{"formula": "B4CrMo", "sg": "No. 191", "xc": "HSE", "remark": "doubtful", "volume [Å³ per atom]": 8.3}
{"formula": "K2MnCl4Br2", "sg": "I4/mmm", "case": "+1.2% uniaxial strain along [001]", "xc": "HSE", "largest spin moment on one atom [μB]": 3.126}
{"formula": "EuO6SrTi2", "sg": "No. 121", "case": "under an applied pressure of 2 GPa", "xc": "GGA-PBEsol", "density of states within about 0.2 eV of the Fermi level [states/eV per atom]": 1.054, "spin polarisation near the Fermi level [%]": 86.81, "largest spin moment on one atom [μB]": 6.428}
{"formula": "O7Si2Y2", "sg": "No. 11", "case": "biaxial ε∥ = +0.5%, (010) plane", "xc": "r²SCAN", "energy relative to the unstrained cell [meV/atom]": 0.247, "mean in-plane stress, positive in tension [GPa]": 0.896}
{"formula": "STe2Y6", "sg": "No. 12", "case": "keeping the In6Te2S lattice", "xc": "GGA-PBEsol", "density of states within about 0.2 eV of the Fermi level [states/eV per atom]": 0.937}
{"formula": "YSc2GaC", "sg": "P4/mmm", "xc": "r²SCAN", "volume [Å³ per atom]": 19.5}
{"formula": "BInZr2", "sg": "No. 166", "xc": "MACE-MPA-0 (machine-learned potential)", "volume [Å³ per atom]": 19.5}
{"formula": "Co5Mo3", "sg": "No. 123", "xc": "r2SCAN+SOC", "remark": "not the ground state", "net magnetic moment [μB per atom]": 0.84}
{"formula": "HgIn2Se4", "sg": "I-4", "xc": "GGA-PBEsol", "density [g/cm³]": 6.264, "mean distance to the nearest neighbour [Å]": 2.615, "lattice constant a [Å]": 5.853, "lattice constant c [Å]": 11.55, "mean distance from the Se site to its 3 nearest neighbours [Å]": 2.628, "lab value": "density = 6.3 g/cm³ (defect chalcopyrite), a = 5.764, c = 11.8 Å (defect chalcopyrite, 298 K)"}
{"formula": "H4NiSr2", "sg": "No. 139", "xc": "r²SCAN", "formation energy [eV per atom]": -0.45}
{"formula": "LiNaNiO2Rb", "sg": "No. 119", "xc": "PET-OMat-S (machine-learned potential)", "remark": "without LO-TO splitting", "highest zone-center phonon frequency [cm⁻¹]": 634}
{"formula": "half-Heusler CuMgSb", "case": "biaxial ε∥ = -1.5%, (001) plane", "xc": "r²SCAN", "density [g/cm³]": 5.976, "mean distance to the nearest neighbour [Å]": 2.665, "shortest distance from Sb to its first shell of neighbours [Å]": 2.665, "longest distance from Sb to its first shell of neighbours [Å]": 2.665, "strain normal to the (001) plane [%]": 1.425}
{"formula": "Ba5OSb2Se", "sg": "No. 123", "xc": "r²SCAN", "mean electron effective mass [electron masses]": 0.27}
{"formula": "ClGdLa2O4", "sg": "No. 123", "xc": "GGA-PBEsol", "largest spin moment on one atom [μB]": 6.830}
{"formula": "NbSe7TeW3", "sg": "No. 156", "case": "under uniaxial strain of -3% in the [1-100] direction", "xc": "HSE06+D3(BJ)", "volume [Å³ per atom]": 19.4}
{"formula": "Ge6S2Se3SnTe2", "sg": "No. 44", "xc": "r²SCAN", "remark": "doubtful: the gap is so narrow that the bands may be crossed or inverted", "computed smallest direct gap [eV]": 0.126}